Mg2IrAs [F-43m]
functional: r²SCAN+rVV10
calculated energy band gap: 0.00 eV